Hf [P6₃/mmc], Cᵢ diffusion, at the highest-energy saddle point for 3D diffusion, C coordinated by 5 Hf by DFT (r2SCAN) → shortest C-Hf distance 2.08 Å, distance of C from the nearest ideal Hf site 1.68 Å, length of C's hop 1.88 Å